Computed values

DFT-r2SCAN run on amorphous InGaZnO4, Ga atom (bonded to 4 O; 3.48 Å from the defect) at an O vacancy (charge +2; the missing O was bonded to 1 In, 2 Ga and 1 Zn; nearest metals Ga at 2.2 Å, Ga at 2.2 Å, In at 2.3 Å, Zn at 2.7 Å and In at 3.3 Å) (remark: not checked against measurements; a learned potential made the glass; without the cell's charged background, about 0.2 eV higher per unit of positive charge; with the core hole its sign may differ) finished: ΔE_B(Ga 1s, initial state) with respect to the pristine-film Ga average = 0.11 eV, defect-induced initial-state shift in the Ga 1s binding energy of the same atom = 0.22 eV
DFT-r2SCAN run on amorphous Ga2O3, Ga atom (bonded to 5 O; 3.45 Å from the defect) at an O vacancy holding two H (charge +2; as one H on metal and a hydroxyl; the missing O was bonded to 3 Ga; nearest metals Ga at 1.8 Å, Ga at 1.9 Å, Ga at 2.4 Å, Ga at 3.1 Å and Ga at 3.5 Å) (remark: not checked against measurements; a learned potential made the glass; without the cell's charged background, about 0.2 eV higher per unit of positive charge; with the core hole its sign may differ) finished: ΔE_B(Ga 1s, initial state) with respect to the pristine-film Ga average = 0.04 eV, defect-induced initial-state shift in the Ga 1s binding energy of the same atom = 0.16 eV
DFT-r2SCAN run on amorphous 1:3:2 indium-gallium-zinc oxide, Ga atom (bonded to 4 O; 3.83 Å from the defect) at interstitial H (charge -1; as H on metal; nearest metals Ga at 1.6 Å, Ga at 2.5 Å, Zn at 2.8 Å, Zn at 2.9 Å and Zn at 3.4 Å) (remark: not checked against measurements; a learned potential made the glass; usually not the lowest form at this charge; includes a lasting rearrangement of the glass; without the cell's charged background, about 0.2 eV higher per unit of positive charge; with the core hole its sign may differ) finished: ΔE_B(Ga 1s, initial state) with respect to the pristine-film Ga average = 0.03 eV, defect-induced initial-state shift in the Ga 1s binding energy of the same atom = -0.03 eV